First-principles data

amorphous In-Ga oxide (In:Ga = 1:5), Ga atom (bonded to 4 O at 1.81 to 1.90 Å), defect-free, quenched sample 5
functional: r²SCAN with semicore states
remark: such values missed their lab check; a learned potential made the glass
C_Q(⁷¹Ga): -10.5 MHz

amorphous GaZnO_x (Ga/Zn = 5/1), Ga atom (bonded to 6 O; 2.85 Å from the defect) at interstitial H (charge -1; as a hydroxyl; nearest metals Ga at 2.4 Å, Ga at 2.5 Å, Ga at 2.8 Å, Ga at 3.0 Å and Ga at 3.2 Å)
functional: HSE06 on r²SCAN geometries
remark: such values missed their lab check; a learned potential made the glass; metals trap two of the electrons; includes a lasting rearrangement of the glass
C_Q(⁷¹Ga): -14.6 MHz